Calculated properties

Task: estimate the DFT-r2SCAN result for SnTiO4 (Cmmm).
Answer: separation between the self-trapped electron level and the bottom of the conduction band 1.00 eV and EST (electron) 0.20 eV